Simulation summary

According to LAK on r²SCAN geometries, an O atom (bonded to 4 Zn; 3.32 Å from the defect) at an O vacancy holding one H (charge -1; as H on metal; the missing O was bonded to 3 Zn; nearest metals Zn at 1.7 Å, Zn at 1.7 Å, Zn at 2.8 Å, Zn at 3.1 Å and In at 3.1 Å) in a-In-Zn-O (cation ratio In:Zn = 1:2) (remark: such values missed their lab check; a learned potential made the glass; it may ionize in a larger cell; metals trap two of the electrons, and in HSE06 such forms are almost never as stable as charge +1; includes a lasting rearrangement of the glass) has an electric quadrupole coupling constant C_Q of the O-17 nucleus of 1.95 MHz. According to rev-vdW-DF2, an ordered monolayer of the thiol C6HF5S (R-SH → RS* + H*, R = pentafluorophenyl, H* on a surface anion) on bare monoclinic WO3(001) (3.69 molecules per nm², 2 per cell) (remark: not checked against measurements; protons moved, so the layer isn't quite the equation's product) has a ΔE$_{rxn}$ per molecule (vs uncoated surface + gas, negative if favourable) of -0.91 eV and an energy change per unit area on reaction of the gas with the uncoated surface (negative if energy is released) of -3.3 eV/nm². At the r²SCAN+rVV10 level, the band of the bend of OH bonded to In and Zn (the lower in wavenumber of 2 such; one mode per cell) at the reacting site after the step O-H* + O-AlMe2* → (O)2AlMe* + CH4 (earlier: AlMe3 monomer binds at O-H and loses Me as CH4) on a-InGaZnO$_{4}$ (6.9 OH/nm²) (lateral cell size 1.2 nm²) (remark: such values missed their lab check in r2SCAN+rVV10; one small patch, and a learned potential made the glass; noisy force constants; the product may have lower forms; less sure, as it couples to atoms that were held) shows a band position (harmonic approximation) of 597 cm-1. According to LAK on r²SCAN geometries, a Zn atom (bonded to 4 O; 3.40 Å from the defect) at an O vacancy (charge 0; the missing O was bonded to 2 In and 1 Ga; nearest metals In at 1.5 Å, In at 2.0 Å, Ga at 2.1 Å, Ga at 3.2 Å and Zn at 3.4 Å) in amorphous oxide with a metal composition of In:Ga:Zn = 2:1:2 (remark: such values missed their lab check; a learned potential made the glass) has a ⁶⁷Zn quadrupole coupling C_Q (eQV_zz/h) of 9.4 MHz. At the PBEsol ΔSCF on r²SCAN+rVV10 geometries level, an O atom (bonded to C and Ti, and to Rh of the surface; one of 3 alike) of intact adsorbed Ti(OMe)4 on uncovered (111) face of rhodium (θ = 1.01 nm⁻²) (remark: its lab check passed, but had no case like this) shows an E$_{B}$(O 1s) (E$_{F}$ = 0, calibrated to one experimental line) of 530.93 eV. At the level of a mean-field microkinetic model on r²SCAN+rVV10//rev-vdW-DF2 (worse than guessing on published processes), the thermal (non-plasma) ABC-type ALD of Ni on Ni(111) with A = NiCp(NO), B = CH$_{3}$CH$_{2}$I, C = H$_{2}$ (doses: 10 Pa for 2 s then 100 Pa for 10 s then 100 Pa for 10 s, with 5 s purges) (remark: this model missed its lab check; the model has no sink for the precursor's carbon, so any that stays limits growth; self-limited growth, with solid C favoured) shows a net Ni growth per cycle at 200 °C of 2.3 atoms/nm². At the DFT-HSE06 level, an Ir dopant on a Ga site in wurtzite GaN (most stable configuration of each charge state) (remark: not checked against measurements) shows a (1+/2+) defect level above the top of the valence band of 1.37 eV, a pressure dependence of the (+2/+1) level above E$_{V}$, d(E$_{T}$ − E$_{V}$)/dP of -7 meV/GPa and a pressure coefficient of the energy separation from the (+2/+1) level up to the CBM of 45 meV/GPa. According to PBEsol on r²SCAN geometries, Fe migration by the vacancy mechanism in Mo2C (Pbcn) (on Mo's site, paired with a vacancy of Mo, axes a < c < b) (remark: the same calculation in r2SCAN missed its lab check) has a Q at fixed vacancy concentration of 2.33 eV. According to RPBE//r²SCAN+rVV10, the reaction H2S → SH* + H* (dissociative adsorption) on bare InAs(110) (1.57 nm² cell) (remark: not checked against measurements) has an adsorption energy prior to reaction, negative for binding of -0.24 eV, a reaction energy from separated reactants to product of 0.53 eV and an E$_{rxn}$ at the most stable site found (product vs. separated reactants) of -0.28 eV. At the DFT-r2SCAN level, an O atom (neighbours In at 2.08 Å (which has 5 O), In at 2.18 Å (5 O), In at 2.24 Å (6 O), In at 2.53 Å (6 O); 1.98 Å from the defect) at an O vacancy (charge +2; the missing O was bonded to 3 In; nearest metals In at 2.0 Å, In at 2.0 Å, In at 2.2 Å, In at 3.4 Å and In at 3.4 Å) in a-In-Zn-O (cation ratio In:Zn = 2:1) (remark: such values missed their lab check; a learned potential made the glass) shows an electric quadrupole coupling constant C_Q of the O-17 nucleus of -3.40 MHz and a quadrupole asymmetry parameter η of 0.60. According to PBEsol on HSE06 geometries, a Zn dopant on an Y site in cubic Y$_{2}$O$_{3}$ (Ia-3) (charge 0, spin 1/2, on the Y site with 6 O at a mean 2.28 Å, about C1 symmetry, nucleus: Zn with 4 O at 2.00 to 2.21 Å, part of the defect, 2.86 Å from the atom with the most spin) (remark: a lower, rearranged state exists) has a spin density integrated over the atom's Voronoi cell of 0.004 electrons. At the r²SCAN+rVV10 level, the ligand transfer F* + Ga(NMe2)3 → NMe2* + GaF(NMe2)2, which hands NMe2 to a top In atom (originally bonded to 3 O and 3 F) on fluorinated (111) surface of cubic bixbyite In$_{2}$O$_{3}$, 3.4 F atoms/nm² (lateral cell area of 1.78 nm²) (remark: not checked against measurements; the reagent may bind far more strongly at the surface's O) shows a pre-reaction adsorption energy, negative for a bound state of -3.06 eV. According to RPBE on r²SCAN geometries, the recoil ejection of AlF from the surface of a-Al$_{2}$O$_{3}$ with F (reconstructed) (AlF (bridging ligands included) kicked normal to and out of the surface, 4 Al-O, 1 Al-F and 1 F-Al bonds to the surface, Al lying 2.99 Å below the top atom, 1.11 nm² lateral cell, 0 K) (remark: not checked against measurements; a learned potential made the glass) has an energy to remove a neutral AlF fragment to infinity without any relaxation of 11.12 eV. According to G0W0@ωB97X-D3(BJ)//ωB97X-D3(BJ), gaseous SiH2Br2 (name: dibromosilane) (remark: not checked against measurements) has an electron binding energy of occupied level 7, numbered downward from the highest with degenerate levels taken together of 24.3 eV and an electron binding energy of occupied level 8, numbered downward from the highest with degenerate levels taken together of 25.0 eV. According to CCSD(T)//ωB97X-D3(BJ), the gas-phase dissociative electron attachment e⁻ + Ta(NtBu)F → TaF⁻ + NtBu (remark: not checked against measurements) has a thermochemical threshold at 0 K of 5.44 eV. At the DD-r²SCAN level, a N dopant on an O site in hexagonal GeO$_{2}$ (N↑ − N↓ equivalent to 2 μB at q = +1 and 1 μB at q = 0) (remark: the same atoms are lower as another defect; such barriers missed their lab check, and real ones can be far lower) shows a Marcus-theory energy barrier to electron capture, initial charge +1 of 1.72 eV and a hole capture barrier from Marcus theory (initial charge state 0) of 0.15 eV. According to r²SCAN-D4//ωB97X-D3(BJ), the gas-phase oxidative-addition pathway from IrH(PF$_{3}$)$_{3}$ + SiH$_{2}$Cl$_{2}$ to IrH(SiH$_{2}$Cl)Cl(PF$_{3}$)$_{3}$ (remark: the same calculation in ωB97M-V missed its lab check on activation energies) has an enthalpic barrier at 298 K from infinitely separated reactants along the singlet reaction path of 11.0 kJ/mol. According to r²SCAN+rVV10, the etch step (*N)2SiF2 + HF(g) + HF(g) → (*N)SiF3 + *NH + HF(g) (HF breaking the Si-N back bond, with a second HF as the proton's relay; once the site has reacted with 1 HF) on non-crystalline Si$_{3}$N$_{4}$ with surface concentrations [NH$_{2}$] = 4.3 nm⁻² and [NH] = 4.3 nm⁻² (Si site, starting coordination 2 F (1.59, 1.60 Å) + 2 N (1.71, 1.73 Å), rupture of the 1.71 Å bond, lateral cell area 1.16 nm²) (remark: its edge-sharing tetrahedra may be unusually reactive; one patch of a glass that a learned potential made; one site of one small amorphous model; the surface is metastable, as it has a lower form) has a final-state length of the newly formed Si–F bond of 1.64 Å and a final-state length of the newly formed N–H bond of 1.01 Å. According to HSE06 on r²SCAN geometries, a Ga atom (bonded to 4 O; 3.88 Å from the defect) at interstitial H (charge -1; as H on metal; nearest metals Ga at 1.5 Å, Ga at 2.6 Å, Ga at 2.7 Å, In at 2.8 Å and Ga at 3.1 Å) in a-In-Ga-O (cation ratio In:Ga = 1:5) (remark: such values missed their lab check; a learned potential made the glass; usually not the lowest form at this charge; includes a lasting rearrangement of the glass) has a ⁷¹Ga quadrupolar coupling constant C_Q of -17.5 MHz. According to DFT-HSE06, the complex formed by a Ga dopant on a Si site and a S dopant on an O site in quartz (SiO$_{2}$) (P3$_{2}$21) (charge +2, spin 1/2, about C1 symmetry, nucleus: O with 2 Si at 1.60 to 1.64 Å, 2.99 Å from the atom with the most spin) has an isotropic part of the ¹⁷O hyperfine tensor of -10.2 MHz, an anisotropic ¹⁷O hyperfine coupling constant b (A∥ = a + 2b) of -2.04 MHz, a ¹⁷O quadrupolar coupling constant C$_{Q}$ of -5.71 MHz, a η of 0.28, a spin density integrated over the atom's Voronoi cell of 0.013 electrons and a net s-electron spin within the atom's projector augmented-wave sphere of 0.001 electrons. According to r²SCAN with a full core hole, an O atom (neighbours Zn at 1.79 Å (which has 3 O), Zn at 1.91 Å (4 O), Zn at 1.91 Å (4 O); 3.02 Å from the defect) at an O vacancy (charge 0; the missing O was bonded to 1 Ga and 2 Zn; nearest metals Ga at 1.5 Å, Zn at 1.5 Å, Zn at 2.2 Å, Zn at 3.2 Å and Zn at 3.6 Å) in a-Ga-Zn-O (cation ratio Ga:Zn = 1:5) (broadened by 1 eV, energy scale aligned to the experimental peak of ZnO) (remark: not checked against measurements; a learned potential made the glass) has an O K-edge σ$_{abs}$ at peak 1 of 4 of 0.90 Mb, a maximum cross-section σ$_{max}$ of O K-edge absorption peak 2 of 4 of 0.77 Mb, a σ$_{peak}$ (O K-edge XAS, peak 3 of 4) of 0.52 Mb and an O K-edge XAS peak cross-section (peak 4 of 4) of 0.53 Mb. According to rev-vdW-DF2, the band of the Mo-O stretch of O bonded to Mo (one mode per cell) at the reacting site after the step N-H* + MoO2Cl2 → N-MoO2Cl* + HCl on m-HfO$_{2}$(001), aminated, with bridging NH$_{2}$ and bridging OH densities of 3.8 and 3.8 per nm² respectively (lateral cell size 1.1 nm²) (remark: such values missed their lab check in r2SCAN+rVV10; the product may have lower forms) has a band position (harmonic approximation) of 983 cm-1. At the DFT-r2SCAN level, α-Ga$_{2}$O$_{3}$ (R-3c) containing 1.3×10²¹ cm⁻³ substitutional Ta on Ga sites (3.12% site fraction) (neutral dopant array, unrelaxed cell (undoped r2SCAN lattice), site symmetry 1, SOC off) (remark: the same calculation in HSE06 missed its lab check; another form is close in energy, and other methods may prefer it) shows a Drude effective mass in the c direction of the dopant-free host with the same number of electrons in rigid bands of 0.454 m_0 and a free-carrier optical mass for light polarized perpendicular to c (rigid-band host, equal electron concentration) of 0.431 m_0. According to ωB97X-D3(BJ), the transition state of the gas-phase ligand exchange MoO2(CH3)Cl + Al(CH3)3 → MoO2(CH3)2 + Al(CH3)2Cl (singlet path) has a breaking Mo–Cl bond length of 3.00 Å, a breaking-bond Mo-Cl MBO of 0.24, a breaking Al–C bond length of 3.12 Å, a breaking-bond Al-C MBO of 0.07, a r(Mo–C) for the bond being formed of 2.13 Å and a Mayer bond order of the incipient Mo···C bond of 1.02.